Simulation summary

As on Si's site next to Ge on Si's site in α-quartz SiO2 (P3221) (charge 0, spin 1/2, about C1 symmetry, nucleus: O with 1 Si at 1.63 Å and 1 As at 1.81 Å, 1.81 Å from the atom with the most spin) was studied in r²SCAN on HSE06 geometries (remark: this charge is never the stable one), where its ¹⁷O CQ equals -5.91 MHz and its net unpaired spin inside the atomic Voronoi polyhedron equals 0.245 electrons.